Computed values

DFT-r2SCAN gives Ag6CuF8 [C2/m] a net spin moment of 0.1 μB/atom.

r2SCAN+U predicts that Mn5Sb(PO4)6 [P1] has a net spin moment of 0.2 μB/atom.

r2SCAN+U predicts that Ac2PuO6 [Pnnm] has a net spin moment of 0.2 μB/atom.

DFT-r2SCAN gives Ti2CuAu [P4/mmm] a net spin moment of 0.0 μB/atom.

r2SCAN+rVV10 gives Li2Tl2PuSe4 [C2/m] a net spin moment of 0.0 μB/atom.

DFT-r2SCAN predicts that La5Mg2Sn [I4/mmm] has a net spin moment of 0.0 μB/atom.

r2SCAN+U predicts that NaNp2F8 [C2/m] has a net spin moment of 0.6 μB/atom.

Measurements on Fe0.4Ni0.6 (alloy, Fm-3m) find a saturation moment per atom of 1.45 μB. DFT-r2SCAN predicts that Fe2Ni3 [R-3m] has a net spin moment of 1.6 μB/atom.

r2SCAN+U predicts that AgMnV2O7 [C2] has a net spin moment of 0.4 μB/atom.

DFT-r2SCAN gives TiMn5Rh6 [Cmmm] a net spin moment of 1.8 μB/atom.

DFT-r2SCAN gives Ba8AgGe2 [C2/m] a net spin moment of 0.1 μB/atom.

r2SCAN+rVV10 predicts that Rb4PuO4 [C2/m] has a net spin moment of 0.0 μB/atom.

r2SCAN+rVV10 gives CoNSe [C2/m] a net spin moment of 0.0 μB/atom.

DFT-r2SCAN predicts that FeIr2Pt [P2/m] has a net spin moment of 0.0 μB/atom.

DFT-r2SCAN gives Ca3AgO4 [Cmmm] a net spin moment of 0.0 μB/atom.

DFT-r2SCAN gives YCo9Ge4 [I4/mcm] a net spin moment of 0.8 μB/atom.

DFT-r2SCAN predicts that Sc2Mg3In [Fmmm] has a net spin moment of 0.1 μB/atom.

DFT-r2SCAN predicts that Pd12PtCu3 [P4/mmm] has a net spin moment of 0.2 μB/atom.

DFT-r2SCAN gives Ca2Eu2P2O [I4/mmm] a net spin moment of 2.0 μB/atom.

DFT-r2SCAN predicts that Hf3Rh2IrGa3 [P-62m] has a net spin moment of 0.0 μB/atom.

DFT-r2SCAN predicts that NaNiUSe3 [Cmcm] has a net spin moment of 0.2 μB/atom.

r2SCAN+rVV10 gives C12H12N8NiO [P-1] a net spin moment of 0.0 μB/atom.

DFT-r2SCAN predicts that NbNiIrAl [I-4m2] has a net spin moment of 0.3 μB/atom.

In experiments on MnAu4 (Ni4Mo type, I4/m), the saturation moment per atom is 0.83 μB (0 K, ordered state). DFT-r2SCAN predicts that MnAu4 [I4/mmm] has a net spin moment of 0.0 μB/atom.

r2SCAN+U predicts that Zn3Al4Cr2O12 [C2/m] has a net spin moment of 0.0 μB/atom.

r2SCAN+U predicts that Na2LiNpO4 [P2/m] has a net spin moment of 0.2 μB/atom.

DFT-r2SCAN predicts that Y2NiPd3Ga4 [P-4m2] has a net spin moment of 0.0 μB/atom.

r2SCAN+U predicts that MnAlPaO5 [C2/c] has a net spin moment of 0.0 μB/atom.

DFT-r2SCAN predicts that Sc8Fe2Ga [C2/m] has a net spin moment of 0.0 μB/atom.

DFT-r2SCAN predicts that Sc4IrSb [P21/m] has a net spin moment of 0.2 μB/atom.

DFT-r2SCAN predicts that Eu2PdGe [Amm2] has a net spin moment of 3.5 μB/atom.

r2SCAN+rVV10 predicts that C16H20CoN14S2 [P-1] has a net spin moment of 0.1 μB/atom.